a free-standing (110) film of 10 cation layers cut from anatase (I41/amd) TiO2, bare; PBEsol on r2SCAN+rVV10 geometries (remark: not checked against measurements; these methods wrongly put other TiO2 phases below rutile); relative energy with respect to the bulk rutile phase (P42/mnm): 313.7 meV per cation; parent-crystal energy referenced to the bulk P42/mnm rutile phase: -63.4 meV per cation